DFT results

PBE run on rhombohedral Ag2AlBZrO6 in R3m, No. 160, lattice fixed to that of K2AlBZrO6 finished: mean distance to the nearest neighbour = 1.804 Å, mean distance from the Ag site to its first shell of neighbours = 2.900 Å
r2SCAN run on orthorhombic ordered Ga0.5Al0.5N in Pmc21, No. 26, -1% [010] uniaxial strain finished: volume = 10.8 Å³/atom
r2SCAN run on rhombohedral SnSi6C7 in R3m, No. 160, +2% isotropic strain within the (0001) plane finished: hole mass (harmonic mean over directions) = 0.619 m_e, energy relative to the unstrained cell = 14.37 meV/atom, mean in-plane stress, positive in tension = 10.08 GPa
PBEsol run on Sc2V2IrCu in P4/mmm finished: formation energy = -0.16 eV/atom